Q: What does r2SCAN meta-GGA give for Sc2VReC4 (P-6m2, hexagonal)?
A: The average volume per atom is 10.7 Å³/atom.

Task: estimate the r²SCAN+rVV10 result for Na3BaBiO5 (C2/m).
Answer: average volume per atom 15.6 Å³/atom

Q: What does r2SCAN meta-GGA give for BaNiC2 (I-4m2, tetragonal)?
A: The average volume per atom is 20.9 Å³/atom.

Task: estimate the HSE06 hybrid DFT result for Li2SiF6 (P312).
Answer: average volume per atom 10.0 Å³/atom

Task: estimate the DFT (PBE) result for CsLi2TaS4 (Ama2, orthorhombic).
Answer: average volume per atom 30.2 Å³/atom

Task: estimate the r2SCAN meta-GGA result for LuZr3C (Pm-3m, cubic).
Answer: average volume per atom 20.5 Å³/atom

Q: What does r2SCAN meta-GGA give for RbSrF3 (Pnma, orthorhombic)?
A: The average volume per atom is 20.1 Å³/atom.

Task: estimate the r²SCAN+rVV10 result for LaBi2O4Cl (P4/mmm).
Answer: average volume per atom 17.6 Å³/atom

Q: What does r²SCAN+U give for K2CoPdF6 (P-1, triclinic)?
A: The average volume per atom is 14.7 Å³/atom.

Task: estimate the r²SCAN+rVV10 result for Ni3Ga (P63/mmc).
Answer: average volume per atom 11.0 Å³/atom

Q: What does r²SCAN+rVV10 give for NaBa2Sb (Fm-3m, cubic)?
A: The average volume per atom is 38.3 Å³/atom.

Task: estimate the r2SCAN meta-GGA result for Na2AlBO4 (I-4, tetragonal).
Answer: average volume per atom 10.3 Å³/atom